crystal  symmetry  method  remark  result
Ca4SeS5  Cm  DFT (r2SCAN)  doubtful  electron effective mass 0.38 m_e
ordered Sn₀.₂₅Si₀.₇₅  No. 115  SCAN  -  calculated band gap 0.4 eV
AgF₂K  No. 194  PET-MAD-S 1.6 (machine-learned potential)  -  volume 16 Å³/atom
NbCo2Pt  Fm-3m  optB88-vdW  -  lowest optical phonon at the zone centre (negative if imaginary) 128.5 cm⁻¹